First-principles data

hybrid DFT (HSE06) predicts that H hopping along Si⁰-Si²⁺-O at a Si(001)/SiO2 interface, model A (entry 30: Si-Si 2.39 Å, Si-O-Si 141°) at +1.0% strain with charge +1 has a formation energy relative to the equally charged host, with the atom's chemical potential taken in crystalline Si of -1.53 eV, an E_final − E_initial for the jump of 0.130 eV and a migration barrier of 1.73 eV.

hybrid DFT (HSE06) predicts that the Si jump along the Si(IV)–O–Si(IV) linkage in amorphous SiO2 with a net charge of +1 (model F, crossing no. 14, Si–O–Si angle of 125°) has a formation energy relative to the equally charged host, with the atom's chemical potential taken in crystalline Si of -0.13 eV.

HSE06 (CP2K, on a learned potential's structure) gives the Si²⁺–O–Si⁴⁺ migration pathway of B across bridge #25 (148° angle at O) at the model A Si(001)–SiO2 interface for charge state q = +1 a formation energy relative to the equally charged host, with the atom's chemical potential taken in crystalline Si of 0.85 eV.

HSE06 (VASP, on a learned potential's structure) gives the F jump across site 22 along the 141° Si3+–O–Si4+ linkage in model A of the (111) Si/SiO2 interface with -2.3% applied strain and a net charge of -1 a formation energy relative to the equally charged host, with the atom's chemical potential taken in crystalline Si of -3.09 eV.